Computed values

Q: What does PBEsol, harmonic give for H3 Ir1 Yb1 in Pm-3m (element: Ir)?
A: The Ir RMS thermal displacement per Cartesian direction at 0 K from PBEsol is 0.0314 Å and the Ir RMS thermal displacement per Cartesian direction at 298 K from PBEsol is 0.076 Å.